DFT results

- hexagonal 2H-WS2 (P63/mmc) with S sites 1.56% occupied by N (5.7×10²⁰ dopants/cm³), bulk layered crystal, periodic array of neutral dopants, at the undoped r2SCAN+rVV10 lattice, no spin-orbit coupling: TASK on r²SCAN+rVV10 geometries (remark: not checked against measurements) shift on doping of the lowest level into which the conduction band edge splits 0.024 eV, spectral weight of the lowest level into which the conduction band edge splits 61 %, shift on doping of the second-lowest level into which the conduction band edge splits 0.089 eV, spectral weight of the second-lowest level into which the conduction band edge splits 33 %
- Fd-3m Ge_(1−x)Bi_x with x = 1.56% (6.8×10²⁰ substitutional Bi atoms per cm³), periodic array of neutral dopants, at the undoped r2SCAN lattice, no spin-orbit coupling, conduction band edge taken at L: r2SCAN (remark: not checked against measurements) shift on doping of the lowest level into which the conduction band edge splits -0.224 eV, spectral weight of the lowest level into which the conduction band edge splits 20 %, shift on doping of the second-lowest level into which the conduction band edge splits -0.033 eV, spectral weight of the second-lowest level into which the conduction band edge splits 74 %
- crystalline InGaZnO4 (R3m) containing 7.7×10²⁰ cm⁻³ of substitutional Sb on 6.25% of the Zn positions, crystal with Ga and Zn in separate layers, periodic array of neutral dopants, at the undoped r2SCAN lattice, site symmetry m, no spin-orbit coupling: TASK on r²SCAN geometries (remark: not checked against measurements) shift on doping of the lowest level into which the conduction band edge splits -1.452 eV, spectral weight of the lowest level into which the conduction band edge splits 20 %, shift on doping of the second-lowest level into which the conduction band edge splits 0.207 eV, spectral weight of the second-lowest level into which the conduction band edge splits 79 %
- Bi-doped 3C-SiC (F-43m, 4.5×10²⁰ cm⁻³, 0.926% of C sites substituted), periodic array of neutral dopants, at the undoped r2SCAN lattice, no spin-orbit coupling: LAK on r²SCAN geometries (remark: not checked against measurements) shift on doping of the lowest level into which the conduction band edge splits -0.297 eV, spectral weight of the lowest level into which the conduction band edge splits 31 %, shift on doping of the second-lowest level into which the conduction band edge splits 0.023 eV, spectral weight of the second-lowest level into which the conduction band edge splits 66 %
- Te-doped 3C-SiC (F-43m, 7.6×10²⁰ cm⁻³, 1.56% of C sites substituted), periodic array of neutral dopants, at the undoped r2SCAN lattice, no spin-orbit coupling: HSE06 on r²SCAN geometries (remark: not checked against measurements) shift on doping of the lowest level into which the conduction band edge splits -0.539 eV, spectral weight of the lowest level into which the conduction band edge splits 31 %, shift on doping of the second-lowest level into which the conduction band edge splits -0.008 eV, spectral weight of the second-lowest level into which the conduction band edge splits 66 %
- Al-doped 3C-SiC (F-43m, 7.6×10²⁰ cm⁻³, 1.56% of C sites substituted), periodic array of neutral dopants, at the undoped r2SCAN lattice, no spin-orbit coupling: LAK on r²SCAN geometries (remark: not checked against measurements) shift on doping of the lowest level into which the conduction band edge splits (minority spin) -0.090 eV, spectral weight of the lowest level into which the conduction band edge splits (minority spin) 31 %, shift on doping of the second-lowest level into which the conduction band edge splits (minority spin) 0.041 eV, spectral weight of the second-lowest level into which the conduction band edge splits (minority spin) 66 %
- 2H-MoS2 (P63/mmc) with Nb on 12.5% of the Mo sites (2.3×10²¹ cm⁻³), bulk layered crystal, periodic array of neutral dopants, at the undoped r2SCAN+rVV10 lattice, no spin-orbit coupling: HSE06 on r²SCAN+rVV10 geometries (remark: not checked against measurements) shift on doping of the lowest level into which the conduction band edge splits 0.083 eV, spectral weight of the lowest level into which the conduction band edge splits 73 %, shift on doping of the second-lowest level into which the conduction band edge splits 0.175 eV, spectral weight of the second-lowest level into which the conduction band edge splits 18 %
- GaAs (F-43m) with O replacing 3.7% of the As atoms (8.1×10²⁰ cm⁻³), periodic array of neutral dopants, at the undoped r2SCAN lattice, no spin-orbit coupling: LAK on r²SCAN geometries (remark: not checked against measurements; the conduction band edge is ill-defined) shift on doping of the lowest level into which the conduction band edge splits -1.506 eV, spectral weight of the lowest level into which the conduction band edge splits 25 %, shift on doping of the second-lowest level into which the conduction band edge splits 0.195 eV, spectral weight of the second-lowest level into which the conduction band edge splits 68 %
- 3C-SiC (F-43m) with Ga on 6.25% of the C sites (3.0×10²¹ cm⁻³), periodic array of neutral dopants, at the undoped r2SCAN lattice, no spin-orbit coupling: r2SCAN (remark: not checked against measurements; its carriers are neither clearly free nor bound) shift on doping of the lowest level into which the conduction band edge splits -0.297 eV, spectral weight of the lowest level into which the conduction band edge splits 30 %, shift on doping of the second-lowest level into which the conduction band edge splits 0.238 eV, spectral weight of the second-lowest level into which the conduction band edge splits 65 %
- SnO2:Bi (P42/mnm, 4.17% of the Sn sublattice, [Bi] = 1.1×10²¹ cm⁻³), periodic array of neutral dopants, at the undoped r2SCAN lattice, no spin-orbit coupling: TASK on r²SCAN geometries (remark: not checked against measurements; its carriers are neither clearly free nor bound; the conduction band edge is ill-defined) shift on doping of the lowest level into which the conduction band edge splits (minority spin) -0.857 eV, spectral weight of the lowest level into which the conduction band edge splits (minority spin) 54 %, shift on doping of the second-lowest level into which the conduction band edge splits (minority spin) 0.758 eV, spectral weight of the second-lowest level into which the conduction band edge splits (minority spin) 44 %
- 4H-SiC (P63mc) with As on 2.08% of the Si sites (1.0×10²¹ cm⁻³), periodic array of neutral dopants, site beside 4 C (quasi-cubic), at the undoped r2SCAN lattice, site symmetry 3m, no spin-orbit coupling: r2SCAN (remark: not checked against measurements; another form is close in energy, and other methods may prefer it) shift on doping of the lowest level into which the conduction band edge splits -0.115 eV, spectral weight of the lowest level into which the conduction band edge splits 23 %, shift on doping of the second-lowest level into which the conduction band edge splits -0.045 eV, spectral weight of the second-lowest level into which the conduction band edge splits 74 %
- SiGe (F-43m) with N on 6.25% of the Si sites (1.5×10²¹ cm⁻³), ordered alloy, periodic array of neutral dopants, at the undoped r2SCAN lattice, no spin-orbit coupling: r2SCAN (remark: not checked against measurements; the conduction band edge is ill-defined) shift on doping of the lowest level into which the conduction band edge splits -0.376 eV, spectral weight of the lowest level into which the conduction band edge splits 25 %, shift on doping of the second-lowest level into which the conduction band edge splits 0.147 eV, spectral weight of the second-lowest level into which the conduction band edge splits 69 %